Calculated properties

amorphous Si3N4 with 4.3 NH2 and 4.3 NH per nm², reaction N-H* + Hf(OiPr)4 → N-Hf(OiPr)3* + iPrOH (Hf(OiPr)4 = tetraisopropoxohafnium) at a full inhibitor layer of acetylacetone (enol) (bound by Hacac + NH2* → C5H7O2* + NH3; 3.4 per nm²), 1.16 nm² cell, gas at 10 Pa by transition-state theory on HSE06-D3(BJ)//r²SCAN+rVV10 (remark: not checked against measurements; crowded by its periodic images; from a constrained structure, not a true saddle; its edge-sharing tetrahedra may be unusually reactive; one patch of a glass that a learned potential made; the final products' energy is unknown; the slab has a lower form; with estimated vibrations) => log10 of the net rate per site in s⁻¹ at 150 °C, ignoring competing reactions -59.2, log10 of the net rate per site in s⁻¹ at 250 °C, ignoring competing reactions -49.1, log10 of the net rate per site in s⁻¹ at 350 °C, ignoring competing reactions -42.2
Se on Sn's site in free-standing monolayer 1T-SnSe2 by r²SCAN+rVV10 (remark: the carrier is lower when delocalised; one charge is never the lowest in HSE06 (negative U); such values missed their lab check) => (+/0) defect level above the top of the valence band -0.79 eV, (+/0) defect level below the bottom of the conduction band 1.89 eV, charge-state transition energy E(+1/0) on the absolute vacuum scale -7.13 eV